Computed values

r2SCAN meta-GGA run on Ag2CuSnTe4 [Aem2] finished: D_calc = 6.110 g/cm^3, mean NN distance = 2.663 angstrom, length of lattice vector a = 8.921 angstrom, unit-cell parameter b = 8.842 angstrom, lattice constant c = 12.52 angstrom
HSE06 hybrid DFT run on Rb4Al5In [Imm2] finished: calculated Eg^dir = 0.643 eV